Computed values

Compound  Case  Functional  Remark  Distance from Ru to its nearest bonded H neighbour [Å]  d_max(Ru–H) [Å]  Minimum Ru–Ru bond length [Å]  Longest Ru-Ru bond distance [Å]
H/Ru(0001) (1 ML, fcc hollow)  surface Ru atom (bonded to 4 H and 9 Ru; 0.1 Å above the adsorbate-free surface's top heavy atom) beside adsorbed atomic Br, areal coverage of 0.99 per square nanometer  r2SCAN+rVV10  a bond of the surface opens  1.59  1.80  2.71  2.74